DFT results

RPBE gives Cu at the Σ5 (001) twist grain boundary in bcc Mo (one solute atom per 0.99 nm²) (remark: the same calculation in r2SCAN missed its lab check) a solute segregation energy to the lowest-energy site from a substitutional site in bulk Mo (negative if bound) of -0.74 eV.